[HSE06] V₃W₃Cr₂ (010) surface [Immm], 10.7 Å film (remark: doubtful: it includes the strain energy of another functional's geometry): surface energy per unit area = 3.44 J m-2
[HSE12s] copper(II) tantalate (001) surface [P1̄], 17.8 Å film (remark: not the ground state): magnetization M = 0.11 μB per atom
[PBEsol] LaCu2GaSn [P4/nmm], (100) surface, 10.9 Å film (remark: doubtful: the cells may differ in a second way, such as a distortion that only some of them made, so their differences needn't come from the stated change): work function Φ = 4.01 eV
[LDA] ThCr2Si2-type NpFe₂Ge₂: volume per atom = 14.9 Å3/atom
[r²SCAN] Fe₁₃Ga₉ [C2/m], neutral missing iron atom (site 5 of 6), 44-atom cell: mean outward displacement of first-shell atoms from the defect site = -0.064 Å, maximum atomic displacement in the host lattice = 0.339 Å
[PBEsol] PbSnSe₂ (001) surface [P4/nmm], 12.1 Å film: ionisation energy = 3.94 eV
[PBEsol] FeRh₂Al₃ (110) surface [P4/mmm], 6.2 Å film: magnetization M = 0.32 μB per atom
[LDA] Cu₆Zn (101̄1) surface [R3̄], 8.5 Å film (remark: doubtful: it includes the strain energy of another functional's geometry): surface energy per unit area = 2.06 J m-2
[HSE06] Sr3Mg2Au4Ga2 [P-3m1], neutral Au vacancy (4-fold site), 33-atom cell: near-Fermi-level density of states (DOS, window half-width ≈ 0.4 eV) = 0.457 states/eV per atom
[r²SCAN] CaPt₂Au₄ [I4/mmm]: mass per unit volume = 15.58 g/cm³, nearest-neighbor distance averaged over all atoms = 2.789 Å, a = 6.896 Å, length of lattice vector c = 5.461 Å, mean separation ⟨d⟩ between platinum and its 10 closest neighbors = 2.812 Å
[HSE03+SOC] BaScAu [P4/nmm], (100) surface, 12.0 Å film (remark: doubtful: it includes the strain energy of another functional's geometry): surface energy per unit area = 0.71 J m-2
[r²SCAN+rVV10] TiNi₃Zn₂ (101̄0) surface [P3̄m1], 3.5 Å film: work function Φ = 3.76 eV